Relaxed structures from a DFT study of an As vacancy near the interface of pseudomorphic Al0.25Ga0.75As on GaAs(001)

They can include metastable forms and reference structures, such as a clean host or a free molecule. Learned potentials proposed many of the starting structures, and made any amorphous part.

A periodic cell (Al12As95Ga84, charge -3), relaxed in HSE06:
191
Lattice="11.3359 0 0 0 11.3359 0 0 0 34.0223" pbc="T T T"
As 1.404 1.406 0.688
As 7.072 1.406 0.689
As 4.245 4.247 0.689
As 9.914 4.247 0.689
As 1.405 7.073 0.69
As 7.073 7.074 0.689
As 4.246 9.914 0.688
As 9.912 9.915 0.69
Ga 5.665 2.832 2.11
Ga 11.333 2.833 2.111
Ga 2.831 5.665 2.111
Ga 8.499 5.667 2.111
Ga 5.665 8.5 2.111
Ga 11.333 8.5 2.111
Ga 2.831 11.334 2.11
Ga 8.498 11.334 2.111
As 4.25 1.416 3.53
As 9.917 1.417 3.53
As 1.416 4.251 3.531
As 7.084 4.25 3.53
As 4.25 7.084 3.53
As 9.918 7.085 3.531
As 1.416 9.918 3.53
As 7.084 9.918 3.531
Ga 0.004 0.005 4.955
Ga 5.672 0.005 4.955
Ga 2.838 2.839 4.955
Ga 8.506 2.839 4.956
Ga 0.006 5.674 4.956
Ga 5.673 5.673 4.955
Ga 2.839 8.506 4.955
Ga 8.507 8.508 4.957
As 1.422 1.424 6.368
As 7.091 1.423 6.37
As 4.257 4.257 6.37
As 9.926 4.258 6.369
As 1.425 7.091 6.371
As 7.091 7.092 6.369
As 4.258 9.924 6.368
As 9.926 9.927 6.371
Ga 2.845 0.011 7.797
Ga 8.512 0.013 7.804
Ga 0.012 2.846 7.801
Ga 5.679 2.845 7.802
Ga 2.847 5.679 7.804
Ga 8.516 5.682 7.8
Ga 0.014 8.516 7.802
Ga 5.681 8.513 7.801
As 4.262 1.427 9.207
As 9.932 1.433 9.211
As 1.43 4.263 9.211
As 7.1 4.266 9.207
As 4.267 7.097 9.211
As 9.934 7.1 9.207
As 1.434 9.935 9.21
As 7.098 9.931 9.211
Ga 0.019 0.021 10.648
Ga 5.68 0.015 10.647
Ga 2.849 2.845 10.648
Ga 8.522 2.859 10.649
Ga 0.022 5.691 10.648
Ga 5.694 5.688 10.649
Ga 2.856 8.52 10.649
Ga 8.526 8.523 10.648
As 7.103 1.436 12.041
As 4.272 4.268 12.041
As 9.948 9.937 12.049
As 1.431 1.438 12.058
As 9.938 4.283 12.052
As 1.437 7.112 12.05
As 7.117 7.103 12.053
As 4.274 9.933 12.059
Ga 8.532 0.03 13.481
Ga 0.023 2.875 13.499
Ga 5.691 2.855 13.482
Ga 2.866 5.695 13.481
Ga 8.549 5.713 13.515
Ga 0.027 8.527 13.512
Ga 5.71 8.524 13.5
Ga 2.833 11.333 13.5
As 4.266 1.431 14.867
As 9.939 1.451 14.881
As 1.431 4.316 14.888
As 7.113 4.277 14.881
As 4.285 7.105 14.882
As 9.959 7.124 14.932
As 1.431 9.933 14.925
As 7.155 9.93 14.889
Ga 5.704 0.006 16.278
Ga 2.842 2.866 16.282
Ga 8.535 2.874 16.327
Ga 5.712 5.701 16.326
Ga 0.113 5.785 16.411
Ga 2.813 8.432 16.366
Ga 8.624 8.614 16.417
Ga 11.267 11.317 16.364
As 1.428 1.447 17.658
As 7.092 1.436 17.696
As 4.274 4.26 17.693
As 9.953 4.309 17.721
As 7.149 7.112 17.723
As 4.293 9.923 17.654
As 1.339 7.273 17.905
As 10.115 9.844 17.908
Ga 2.805 5.708 19.038
Ga 8.539 11.299 19.041
Ga 0.013 2.839 19.116
Ga 5.672 2.839 19.127
Ga 5.678 8.506 19.118
Ga 2.778 11.263 19.055
Ga 8.612 5.769 19.218
As 10.104 7.272 20.43
As 4.226 1.39 20.486
As 9.845 1.458 20.512
As 1.415 4.276 20.529
As 7.102 4.28 20.515
As 4.285 7.019 20.512
As 7.104 9.918 20.533
Ga 1.42 9.966 20.578
Ga 2.749 8.395 21.826
Ga 2.797 2.797 21.904
Ga 8.458 2.845 21.935
Al 5.664 5.631 21.932
Al 11.25 5.706 21.881
Ga 8.535 8.407 21.883
Al 5.629 11.302 21.907
Al 11.175 11.284 21.88
As 1.349 1.357 23.308
As 4.197 9.857 23.304
As 7.043 1.388 23.351
As 4.221 4.218 23.351
As 9.907 4.24 23.354
As 1.394 7.01 23.37
As 7.057 7.065 23.358
As 9.833 9.893 23.389
Ga 11.315 2.798 24.74
Ga 5.624 8.486 24.737
Ga 11.32 8.48 24.726
Ga 2.8 11.297 24.707
Ga 5.636 2.807 24.756
Ga 2.794 5.619 24.771
Ga 8.48 5.649 24.753
Ga 8.439 11.302 24.78
As 4.211 1.378 26.18
As 9.888 1.391 26.193
As 1.385 4.204 26.214
As 7.059 4.229 26.195
As 4.223 7.055 26.192
As 9.902 7.068 26.193
As 1.392 9.898 26.185
As 7.027 9.888 26.218
Ga 2.809 2.795 27.602
Ga 8.48 2.814 27.597
Al 5.645 5.649 27.593
Al 11.311 5.645 27.593
Ga 2.808 8.48 27.589
Ga 8.478 8.479 27.595
Al 5.624 11.315 27.602
Al 11.312 11.313 27.587
As 1.388 1.384 29.038
As 7.054 1.394 29.028
As 4.232 4.23 29.027
As 9.899 4.236 29.034
As 1.39 7.061 29.029
As 7.06 7.06 29.033
As 4.221 9.9 29.039
As 9.9 9.903 29.029
Ga 5.65 2.82 30.441
Ga 11.318 2.818 30.441
Ga 2.817 5.651 30.436
Ga 8.483 5.652 30.444
Ga 5.649 8.486 30.44
Ga 11.317 8.485 30.439
Ga 8.482 11.321 30.437
Ga 2.81 11.314 30.45
As 4.235 1.402 31.876
As 9.901 1.402 31.875
As 1.401 4.237 31.875
As 7.068 4.237 31.878
As 4.235 7.068 31.875
As 9.903 7.07 31.877
As 1.395 9.9 31.883
As 7.068 9.906 31.875
Ga 2.824 2.825 33.289
Ga 8.491 2.825 33.29
Al 5.657 5.659 33.285
Al 11.326 5.659 33.284
Ga 2.823 8.49 33.291
Ga 8.491 8.494 33.289
Al 5.657 11.328 33.284
Al 11.322 11.327 33.286

A periodic cell (Al12As95Ga84, net moment 1 μB), relaxed in HSE06:
191
Lattice="11.3359 0 0 0 11.3359 0 0 0 34.0223" pbc="T T T"
As 1.414 1.407 0.684
As 7.083 1.41 0.687
As 4.256 4.251 0.686
As 9.923 4.25 0.687
As 1.415 7.078 0.687
As 7.082 7.076 0.685
As 4.255 9.918 0.686
As 9.925 9.919 0.684
Ga 0 2.831 2.11
Ga 5.668 2.833 2.111
Ga 2.835 5.666 2.111
Ga 8.502 5.666 2.111
Ga 0.001 8.501 2.111
Ga 5.668 8.5 2.111
Ga 2.834 11.334 2.111
Ga 8.503 11.334 2.111
As 4.246 1.42 3.531
As 9.915 1.42 3.532
As 1.412 4.255 3.532
As 7.08 4.255 3.532
As 4.247 7.088 3.533
As 9.915 7.089 3.531
As 1.412 9.923 3.532
As 7.081 9.923 3.532
Ga 5.662 0.006 4.955
Ga 11.331 0.006 4.954
Ga 2.829 2.84 4.955
Ga 8.497 2.84 4.955
Ga 5.663 5.674 4.954
Ga 11.331 5.675 4.955
Ga 2.829 8.508 4.955
Ga 8.497 8.508 4.955
As 1.407 1.428 6.375
As 7.074 1.429 6.376
As 4.242 4.262 6.375
As 9.909 4.263 6.375
As 1.407 7.098 6.378
As 7.076 7.095 6.375
As 4.24 9.931 6.377
As 9.91 9.93 6.375
Ga 2.821 0.014 7.801
Ga 8.491 0.013 7.797
Ga 5.658 2.848 7.8
Ga 11.326 2.848 7.797
Ga 2.825 5.681 7.797
Ga 8.491 5.681 7.8
Ga 5.658 8.514 7.797
Ga 11.326 8.519 7.802
As 4.234 1.437 9.22
As 9.904 1.436 9.217
As 1.403 4.269 9.216
As 7.07 4.27 9.223
As 4.238 7.102 9.219
As 9.903 7.105 9.22
As 1.399 9.942 9.228
As 7.07 9.936 9.216
Ga 5.651 0.018 10.637
Ga 2.817 2.856 10.643
Ga 8.489 2.853 10.643
Ga 5.652 5.69 10.647
Ga 11.323 5.69 10.638
Ga 2.821 8.521 10.641
Ga 8.485 8.524 10.643
Ga 11.314 0.03 10.652
As 7.064 1.438 12.057
As 1.394 1.455 12.072
As 4.226 4.278 12.067
As 9.903 4.278 12.059
As 1.399 7.108 12.06
As 7.063 7.115 12.069
As 4.234 9.943 12.061
As 9.891 9.946 12.068
Ga 2.807 0.021 13.477
Ga 8.464 0.023 13.495
Ga 5.646 2.855 13.476
Ga 11.32 2.886 13.502
Ga 2.81 5.697 13.494
Ga 8.489 5.698 13.479
Ga 5.646 8.533 13.497
Ga 11.322 8.534 13.478
As 4.221 1.44 14.892
As 9.899 1.444 14.891
As 1.389 4.316 14.946
As 7.062 4.281 14.885
As 4.214 7.127 14.916
As 9.905 7.121 14.897
As 1.401 9.941 14.904
As 7.043 9.951 14.938
Ga 11.311 0.025 16.311
Ga 2.814 2.852 16.317
Ga 8.481 2.865 16.296
Ga 5.644 5.699 16.3
Ga 8.5 8.529 16.326
Ga 5.585 0.021 16.358
Ga 11.326 5.779 16.383
Ga 2.8 8.534 16.364
As 1.399 1.421 17.732
As 7.048 1.452 17.704
As 4.223 4.289 17.72
As 9.897 4.292 17.709
As 7.06 7.113 17.719
As 9.929 9.941 17.747
As 4.131 9.979 17.831
As 1.35 7.25 17.872
Ga 8.483 0.036 19.086
Ga 5.644 2.86 19.123
Ga 11.306 2.851 19.094
Ga 2.768 5.688 19.116
Ga 8.492 5.7 19.128
Ga 5.662 8.565 19.116
Ga 2.614 11.319 19.361
Ga 0.042 8.812 19.451
As 4.252 1.422 20.537
As 9.981 1.351 20.502
As 1.419 4.223 20.54
As 7.12 4.223 20.533
As 4.286 7.053 20.501
As 9.925 7.1 20.538
As 7.117 9.918 20.54
Al 0.243 11.017 21.461
Al 5.696 0.009 21.906
Ga 8.556 2.776 21.937
Al 11.32 5.641 21.906
Ga 2.838 2.796 21.967
Al 5.703 5.623 21.957
Ga 8.526 8.481 21.973
Ga 3.067 8.265 22.176
As 1.381 1.244 23.187
As 10.052 9.938 23.219
As 7.109 1.39 23.352
As 4.264 4.228 23.363
As 9.944 4.221 23.35
As 1.385 7.037 23.379
As 7.095 7.057 23.368
As 4.297 9.946 23.377
Ga 0.025 2.719 24.677
Ga 8.591 11.305 24.695
Ga 2.801 0.001 24.751
Ga 5.691 2.809 24.774
Ga 2.859 5.622 24.799
Ga 8.522 5.634 24.775
Ga 5.703 8.467 24.8
Ga 11.326 8.524 24.758
As 1.414 4.171 26.145
As 4.256 1.389 26.173
As 9.945 1.384 26.174
As 7.1 4.228 26.197
As 4.258 7.067 26.205
As 9.939 7.068 26.177
As 1.431 9.898 26.193
As 7.147 9.911 26.155
Ga 2.849 2.807 27.605
Ga 8.524 2.806 27.602
Al 0.018 5.625 27.57
Al 5.683 5.646 27.61
Ga 2.842 8.486 27.623
Ga 8.521 8.479 27.607
Al 0.015 11.314 27.604
Al 5.696 11.311 27.573
As 1.425 1.395 29.025
As 7.092 1.39 29.013
As 4.262 4.235 29.022
As 9.939 4.236 29.015
As 1.418 7.046 29.011
As 7.094 7.066 29.023
As 4.279 9.91 29.014
As 9.935 9.905 29.025
Ga 0.012 2.819 30.446
Ga 5.68 2.814 30.441
Ga 2.842 5.65 30.446
Ga 8.516 5.65 30.442
Ga 0.009 8.476 30.441
Ga 5.68 8.488 30.447
Ga 2.852 11.321 30.443
Ga 8.51 11.319 30.445
As 4.26 1.406 31.869
As 9.924 1.406 31.867
As 1.423 4.24 31.871
As 7.092 4.238 31.864
As 4.257 7.074 31.866
As 9.925 7.071 31.869
As 1.427 9.902 31.86
As 7.091 9.908 31.871
Ga 2.84 2.825 33.294
Ga 8.507 2.825 33.292
Al 0.006 5.658 33.287
Al 5.674 5.658 33.282
Ga 2.84 8.492 33.293
Ga 8.508 8.492 33.294
Al 0.008 11.324 33.278
Al 5.674 11.327 33.287

A periodic cell (Al24As191Ga168, charge +3), relaxed in HSE06:
383
Lattice="11.3359 11.3359 0 -11.3359 11.3359 0 0 0 34.0223" pbc="T T T"
As 1.415 1.415 0.698
As -1.416 4.253 0.699
As 4.252 4.253 0.698
As -4.253 7.083 0.699
As 1.415 7.083 0.699
As 7.084 7.084 0.698
As -7.084 9.921 0.698
As -1.416 9.921 0.699
As 4.253 9.921 0.699
As 9.921 9.921 0.698
As -4.253 12.752 0.698
As 1.415 12.752 0.699
As 7.083 12.752 0.699
As -1.415 15.589 0.698
As 4.253 15.589 0.699
As 1.416 18.42 0.698
Ga 0 2.834 2.117
Ga -2.835 5.668 2.118
Ga 2.834 5.668 2.117
Ga -5.669 8.502 2.117
Ga -0.001 8.502 2.118
Ga 5.668 8.502 2.117
Ga -8.503 11.336 2.117
Ga -2.835 11.336 2.117
Ga 2.834 11.337 2.118
Ga 8.502 11.336 2.117
Ga -5.669 14.17 2.117
Ga 0 14.171 2.117
Ga 5.668 14.171 2.118
Ga -2.834 17.005 2.117
Ga 2.834 17.005 2.117
Ga 0 19.839 2.117
As -1.416 1.416 3.531
As -4.252 4.252 3.532
As 1.416 4.252 3.531
As -7.085 7.085 3.531
As -1.417 7.084 3.531
As 4.252 7.085 3.531
As -9.92 9.92 3.531
As -4.253 9.92 3.531
As 1.416 9.92 3.531
As 7.084 9.92 3.531
As -7.085 12.753 3.531
As -1.417 12.753 3.531
As 4.251 12.753 3.531
As -4.252 15.588 3.531
As 1.416 15.588 3.531
As -1.417 18.421 3.531
Ga 0 0 4.945
Ga -2.834 2.834 4.944
Ga 2.834 2.834 4.944
Ga -5.669 5.669 4.945
Ga 0 5.668 4.945
Ga 5.668 5.668 4.945
Ga -8.503 8.503 4.944
Ga -2.835 8.502 4.943
Ga 2.834 8.502 4.943
Ga 8.502 8.502 4.944
Ga -5.669 11.337 4.945
Ga -0.001 11.337 4.945
Ga 5.668 11.336 4.945
Ga -2.835 14.171 4.943
Ga 2.833 14.171 4.943
Ga -0.001 17.005 4.945
As 1.417 1.417 6.361
As -1.417 4.251 6.361
As 4.251 4.251 6.361
As -4.252 7.086 6.361
As 1.417 7.085 6.361
As 7.085 7.085 6.361
As -7.086 9.92 6.361
As -1.418 9.92 6.361
As 4.251 9.919 6.361
As 9.919 9.919 6.361
As -4.252 12.754 6.361
As 1.416 12.754 6.361
As 7.085 12.753 6.361
As -1.418 15.587 6.361
As 4.25 15.588 6.361
As 1.416 18.422 6.361
Ga 0 2.833 7.771
Ga -2.835 5.668 7.77
Ga 2.834 5.668 7.771
Ga -5.67 8.503 7.771
Ga -0.001 8.502 7.77
Ga 5.668 8.502 7.771
Ga -8.502 11.337 7.773
Ga -2.835 11.337 7.771
Ga 2.834 11.337 7.77
Ga 8.502 11.336 7.771
Ga -5.668 14.17 7.772
Ga -0.001 14.171 7.771
Ga 5.668 14.171 7.77
Ga -2.834 17.004 7.772
Ga 2.833 17.006 7.771
Ga -0.001 19.838 7.773
As -1.417 1.417 9.192
As 1.418 4.25 9.191
As -4.252 4.252 9.191
As -7.086 7.086 9.192
As -1.418 7.085 9.19
As 4.252 7.084 9.191
As -9.92 9.919 9.192
As -4.253 9.921 9.191
As 1.416 9.919 9.189
As 7.086 9.918 9.191
As -7.085 12.754 9.193
As -1.419 12.755 9.191
As 4.251 12.754 9.19
As -4.252 15.588 9.192
As 1.415 15.589 9.191
As -1.418 18.421 9.193
Ga 0 0 10.601
Ga -2.834 2.834 10.598
Ga 2.834 2.834 10.602
Ga -5.669 5.669 10.598
Ga -0.002 5.665 10.595
Ga 5.668 5.668 10.601
Ga -8.503 8.503 10.601
Ga -2.838 8.501 10.595
Ga 2.834 8.502 10.595
Ga 8.502 8.502 10.602
Ga -5.669 11.337 10.602
Ga -0.001 11.337 10.595
Ga 5.671 11.338 10.595
Ga -2.835 14.171 10.601
Ga 2.835 14.174 10.595
Ga -0.001 17.005 10.602
As -1.417 4.25 12.021
As -4.253 7.086 12.021
As 1.418 7.081 12.017
As -7.088 9.922 12.023
As -1.422 9.921 12.017
As 4.255 9.918 12.017
As -9.917 12.751 12.023
As -4.253 12.756 12.026
As 1.415 12.758 12.017
As 7.086 12.752 12.022
As -7.083 15.586 12.025
As -1.421 15.589 12.025
As 4.25 15.589 12.021
As -4.25 18.419 12.025
As 1.414 18.424 12.023
As -1.416 21.253 12.023
Ga -0.005 2.827 13.426
Ga -2.84 5.663 13.423
Ga 2.833 5.667 13.427
Ga -5.676 8.498 13.426
Ga -0.012 8.491 13.409
Ga 5.67 8.503 13.427
Ga -8.504 11.336 13.435
Ga -2.836 11.336 13.426
Ga 2.845 11.348 13.409
Ga 8.509 11.341 13.426
Ga -5.669 14.17 13.438
Ga 0 14.173 13.426
Ga 5.673 14.176 13.423
Ga -2.834 17.005 13.438
Ga 2.838 17.012 13.426
Ga 0 19.84 13.435
As 1.426 4.238 14.849
As -4.265 9.929 14.848
As 1.417 9.92 14.822
As 7.098 9.91 14.849
As 1.407 15.601 14.848
As -1.415 1.414 14.858
As -4.251 4.251 14.856
As -7.089 7.089 14.858
As -1.42 7.084 14.852
As 4.256 7.08 14.856
As -9.92 9.919 14.856
As -7.086 12.754 14.86
As -1.424 12.76 14.856
As 4.252 12.756 14.851
As -4.252 15.588 14.864
As -1.418 18.422 14.86
Ga -0.018 5.631 16.234
Ga -2.873 8.484 16.235
Ga 2.823 8.513 16.217
Ga 0.01 11.326 16.215
Ga 5.705 11.355 16.234
Ga 2.852 14.209 16.235
Ga -2.833 2.833 16.258
Ga -5.67 5.67 16.256
Ga 5.669 5.667 16.276
Ga -8.506 8.506 16.268
Ga -11.333 11.333 16.267
Ga -5.68 11.334 16.273
Ga -8.505 14.16 16.276
Ga -2.837 14.173 16.277
Ga 0.002 17.016 16.273
Ga -2.824 19.841 16.276
As -1.416 4.242 17.696
As -4.261 7.084 17.697
As 1.458 7.052 17.668
As -7.093 9.922 17.695
As 4.284 9.878 17.668
As -1.451 9.964 17.667
As -9.919 12.745 17.696
As -4.26 12.756 17.694
As 1.372 12.787 17.668
As 7.093 12.752 17.696
As -7.082 15.583 17.695
As -1.42 15.596 17.694
As 4.251 15.597 17.697
As -4.247 18.418 17.696
As 1.414 18.429 17.695
As -1.409 21.255 17.696
Ga -0.314 8.192 18.801
Ga 3.144 11.649 18.801
Ga -0.006 2.812 19.105
Ga -2.866 5.635 19.091
Ga 2.82 5.607 19.132
Ga -5.693 8.496 19.103
Ga 5.729 8.517 19.132
Ga -8.508 11.331 19.119
Ga -2.895 11.326 19.13
Ga 8.524 11.342 19.105
Ga -5.678 14.161 19.122
Ga 0.01 14.231 19.13
Ga 5.7 14.202 19.091
Ga -2.825 17.014 19.122
Ga 2.84 17.029 19.103
Ga 0.005 19.844 19.119
As -1.412 1.412 20.544
As 1.413 4.216 20.545
As -7.089 7.089 20.545
As 4.279 7.057 20.503
As -9.921 9.921 20.543
As -4.291 9.92 20.541
As 7.12 9.923 20.545
As -7.089 12.747 20.541
As -1.443 12.779 20.498
As -4.253 15.589 20.526
As 1.416 15.627 20.541
As -1.412 18.425 20.541
As -4.252 4.252 20.56
As -1.448 7.058 20.58
As 4.278 12.784 20.58
Al 0.011 5.62 21.949
Al 5.715 11.325 21.949
Ga -2.824 2.824 21.963
Al -5.677 5.678 21.959
Ga -8.508 8.508 21.965
Ga -2.896 8.513 21.951
Al -11.332 11.332 21.962
Al -5.69 11.342 21.975
Ga -8.497 14.147 21.978
Ga -2.864 14.199 21.986
Ga 2.823 14.231 21.951
Al -5.641 16.977 21.981
Al -0.006 17.026 21.975
Ga -2.811 19.833 21.978
Ga 3.149 8.187 22.288
Al -0.331 11.667 22.296
As -1.416 4.252 23.382
As -4.26 7.08 23.385
As 1.372 7.053 23.417
As -7.09 9.921 23.383
As -1.445 9.873 23.409
As 4.283 9.963 23.417
As -9.923 12.743 23.384
As -4.26 12.75 23.382
As 1.462 12.781 23.409
As 7.084 12.752 23.382
As -7.081 15.582 23.38
As -1.414 15.596 23.382
As 4.256 15.596 23.385
As -4.246 18.417 23.38
As 1.415 18.426 23.383
As -1.407 21.259 23.384
Ga 0.001 2.825 24.806
Ga 2.853 5.626 24.849
Ga -2.836 5.665 24.805
Ga -5.681 8.505 24.807
Ga 5.71 8.482 24.849
Ga -8.506 11.333 24.814
Ga 8.511 11.335 24.806
Ga -2.871 11.35 24.845
Ga -5.669 14.169 24.823
Ga -0.015 14.206 24.845
Ga 5.671 14.172 24.805
Ga -2.833 17.005 24.823
Ga 2.831 17.017 24.807
Ga 0.003 19.842 24.814
Ga 0.009 8.512 24.87
Ga 2.824 11.327 24.87
As -1.417 1.417 26.222
As 1.405 4.238 26.236
As -4.253 4.253 26.22
As -7.084 7.084 26.224
As -1.423 7.077 26.23
As 4.253 7.082 26.232
As -9.921 9.921 26.227
As -4.266 9.91 26.235
As 7.098 9.931 26.236
As -7.086 12.749 26.224
As -1.418 12.753 26.23
As 4.259 12.759 26.23
As -4.253 15.589 26.227
As 1.426 15.602 26.235
As -1.413 18.422 26.224
As 1.416 9.92 26.264
Al 0 0.001 27.644
Ga -2.834 2.834 27.646
Al -5.669 5.669 27.642
Ga -8.503 8.504 27.649
Al 0 5.666 27.654
Ga -2.837 8.502 27.66
Ga 2.846 8.49 27.677
Al -5.675 11.34 27.653
Al -0.011 11.347 27.669
Al 5.67 11.336 27.654
Ga -8.497 14.162 27.658
Ga -2.84 14.176 27.66
Ga 2.834 14.173 27.66
Al -5.663 16.999 27.656
Al -0.004 17.011 27.653
Ga -2.826 19.834 27.658
As 1.412 1.413 29.057
As -1.417 4.252 29.055
As 4.253 4.253 29.058
As -4.256 7.08 29.056
As 1.412 7.078 29.064
As 7.083 7.083 29.058
As -7.084 9.92 29.056
As -1.419 9.92 29.063
As 4.258 9.924 29.064
As 9.924 9.924 29.057
As -4.255 12.75 29.058
As 1.416 12.755 29.063
As 7.084 12.753 29.055
As -1.414 15.591 29.058
As 4.256 15.592 29.056
As 1.416 18.42 29.056
Ga 0 2.834 30.481
Ga -2.835 5.667 30.482
Ga 2.836 5.664 30.488
Ga -5.669 8.502 30.481
Ga -0.001 8.503 30.488
Ga 5.672 8.5 30.488
Ga -8.503 11.335 30.482
Ga -2.838 11.338 30.488
Ga 2.833 11.337 30.488
Ga 8.502 11.337 30.481
Ga -5.668 14.17 30.484
Ga -0.002 14.174 30.488
Ga 5.669 14.171 30.482
Ga -2.834 17.004 30.484
Ga 2.833 17.005 30.481
Ga 0.001 19.839 30.482
As -1.416 1.416 31.892
As -4.253 4.253 31.893
As 1.413 4.251 31.894
As -7.083 7.083 31.892
As -1.417 7.082 31.894
As 4.253 7.083 31.895
As -9.921 9.921 31.893
As -4.255 9.92 31.894
As 1.415 9.921 31.896
As 7.085 9.923 31.894
As -7.084 12.751 31.892
As -1.416 12.752 31.895
As 4.254 12.753 31.894
As -4.253 15.589 31.894
As 1.416 15.591 31.894
As -1.415 18.42 31.892
Al -0.001 0.001 33.31
Ga -2.834 2.834 33.311
Ga 2.834 2.833 33.312
Al -5.668 5.668 33.31
Al -0.001 5.668 33.312
Al 5.668 5.668 33.312
Ga -8.502 8.502 33.311
Ga -2.835 8.502 33.312
Ga 2.834 8.502 33.313
Ga 8.503 8.502 33.312
Al -5.669 11.336 33.311
Al -0.001 11.337 33.313
Al 5.668 11.337 33.312
Ga -2.835 14.171 33.313
Ga 2.834 14.171 33.312
Al 0 17.006 33.311
